Simulation summary

At the RPBE//r2SCAN+rVV10 level, the reaction C2H4(g) → C2H4* (addition to dangling bonds; one C atom bonds to each site) at two neighbouring top atoms (bare C and bare C) on otherwise H-covered 4H-SiC(000-1) (0.98 nm² cell) (remark: r2SCAN+rVV10 missed its lab check on barriers; a spin crossing wasn't calculated; a structure isn't fully relaxed; its electronic state is in doubt) shows an activation barrier from the adsorbed state of 0.16 eV and an energetic span of the reaction path (largest rise from any state to a later one) of 0.33 eV.

According to ωB97M-V//r2SCAN+rVV10, the reaction Hf-O-H* + GaMe3 → Hf-O-GaMe2* + CH4 (next cycle's ligand exchange; following O-H* + HfCl4 → O-HfCl3* + HCl and then O-HfCl3* + H2O → O-HfCl2(OH)* + HCl and then O-HfCl2(OH)* + H2O → O-HfCl(OH)2* + HCl and then O-HfCl(OH)2* + H2O → O-Hf(OH)3* + HCl; the grafted Hf is bonded to one O and one OH of the surface) on α-cristobalite SiO2(101) surface with a single-silanol density of 4.9 nm⁻² (1.63 nm² cell) (remark: r2SCAN+rVV10 missed its lab check on barriers) has an activation barrier from the adsorbed state of 0.95 eV, an energy of the transition state above the separated reactants of 0.08 eV, an energy barrier of the reverse surface reaction, from adsorbed products of 1.57 eV and a max(Ej − Ei) over all states i and later states j of the reaction path, including the desorbed state of 0.95 eV.

According to RPBE on rescaled rev-vdW-DF2 geometries, C at a subsurface interstitial site of Rh(111) (1.8 C atoms/nm², most stable site up to 2.15 Å deep) (remark: the same calculation in rev-vdW-DF2 missed its lab check on pure metals) has a ΔE_abs of C vs. gas-phase CH4 − 2 H2 (negative = exothermic) of 1.95 eV and a ΔE vs. C(ads) of 0.28 eV.

At the B2GP-PLYP-D3(BJ)//ωB97X-D3(BJ) level, NCO⁻ formation from gaseous AlH(NCO) by electron-induced ion-pair dissociation, leaving AlH⁺ (remark: not checked against measurements) shows a thermodynamic threshold (T = 0 K) of 8.48 eV.

At the HSE06 at r2SCAN's lattice level, interstitial H in rutile SnO2 (space group P42/mnm) (charge +1, Cs symmetry, local vibrational mode: the 2nd highest of 3, a bend or wag of H across its bond to O) shows a harmonic frequency of 1166 1/cm.

At the rev-vdW-DF2 level, the reaction SiH2CH3* → SiHCH3* + H* on Ru(0001) (remark: this method missed its lab check; a bond is so stretched that an adsorbate may be little more than its pieces) shows an Ea from the adsorbed reactant of 0.15 eV.

According to DFT-r2SCAN, an ordered alloy with B on 1 of 6 Al sites in AlN (space group P63mc) (wurtzite structure, neutral Al5BN6 cell of symmetry P31m, in tension along [0001], other stresses relaxed) has a ΔV/V0 at 8.8% tensile strain of 6.1 %.

At the r2SCAN-D4/SMD//B3LYP-D4 level, the aqueous cleavage of the Si-N bond of Si(NH2)(OH)2-NH2 (a cluster model of silicon nitride) by HF with H3O⁺ (3 further explicit waters, etchant at 1 mol/L, its parts already together, associative path) (remark: this method missed its lab check; the change with temperature is unreliable; ωB97M-V's Si-N barriers are far below those from measured etch rates) shows a log10(k_Eyring/s⁻¹) per bond at 80 °C with 1 mol/L pre-associated etchant of 5.5.

At the DFT-PBEsol level, random vacancies on the N sublattice of TaN (space group Fm-3m) (5.8 per 100 lattice sites, or 12% of the N sites) (remark: the perfect host distorts too; part may come from the host's own distortion) shows a root-mean-square displacement of atoms from their ideal lattice positions of 0.13 Å and a largest principal strain against the perfect crystal at equal volume (in any cell, uncertain by up to 2 points) of 1.3 %.

At the HSE06 ΔSCF on r2SCAN+rVV10 geometries level, a surface Hf atom (bonded to 6 O, and to N of the adsorbate; 1.4 Å below the adsorbate-free surface's top heavy atom) beside intact adsorbed Zr(NMe2)4 on amorphous HfO2 with a surface OH density of 6.7 nm⁻² (coverage 0.84 per nm²) (remark: its lab check passed, but had no case like this; one small patch, and a learned potential made the glass; its calibration, in a metal, may not carry over; at best metastable, as a reacted form is lower; a bond of the surface opens; less sure for a transition metal in a compound) shows an EB(Hf 4f7/2) (adsorbate-free surface E_vac = 0, calibrated to one experimental line) of 21.13 eV.

According to HSE06 on r2SCAN geometries, an O atom (bonded to 2 In, 1 Ga and 1 Zn; 3.42 Å from the defect) at an O vacancy (charge +2; the missing O was bonded to 1 In, 1 Ga and 1 Zn; nearest metals Zn at 1.7 Å, In at 2.3 Å, Ga at 2.3 Å, Ga at 3.3 Å and Zn at 3.5 Å) in InGaZnO4 (amorphous, low density, 4.75 g/cm³) (remark: such values missed their lab check; a learned potential made the glass) has an electric quadrupole coupling constant C_Q of the O-17 nucleus of 3.27 MHz.

According to r2SCAN+rVV10, a surface Si atom (bonded to 3 Si, and to O and Ru of the adsorbate; 1.2 Å below the adsorbate-free surface's top heavy atom) beside reacted RuO4 (split into O2Ru (on Si) and 2 × O (on Si)) on silicon (100) surface in the 2×1 reconstruction with one hydrogen atom bonded to each dimer atom (coverage 0.85 per nm²) (remark: other products may be lower) has a min. Si-Si bond distance of 2.34 Å, a d_max(Si–Si) of 2.43 Å, a d(Si–O_ads) of 1.73 Å and a d(Si–Ru_ads) of 2.45 Å.